| Formula | Symmetry | Case | Theory | Computed E<sub>g</sub> [eV] |
|---|---|---|---|---|
| WY<sub>6</sub>O<sub>12</sub> | No. 148 | - | GW (G0W0 from HSE06) | 5.3 |
| CoPt<sub>2</sub>NiSc<sub>4</sub> | No. 166 | - | PBEsol | 0.0 |
| YB6 | Pm-3m | +3% uniaxial strain along [111] | sX-LDA | 0.0 |
| tetragonal AgCdHgBSe4 | I-4, no. 82 | +3% uniaxial strain along [100] | HSE06 | 0.8 |